Formula & Symmetry & Method & Result \\
\hline
Ga$_{4}$In$_{2}$SbP$_{5}$ & Cm & r2SCAN & avg. distance from P to its 4 NNs 2.444 Å; avg. distance from Sb to its 4 NNs 2.651 Å \\
Zn2SnSiAs3P & P1 & HSE06 & avg. distance from P to its 4 NNs 2.399 Å \\
SnMg$_{2}$GeAs$_{2}$P$_{2}$ & C2 & r2SCAN & avg. distance from P to its 4 NNs 2.498 Å; avg. distance from As to its 4 NNs 2.561 Å \\
Ga$_{3}$In$_{3}$Sb$_{5}$P & Cm & r2SCAN & avg. distance from P to its 4 NNs 2.525 Å; avg. distance from Sb to its 4 NNs 2.741 Å \\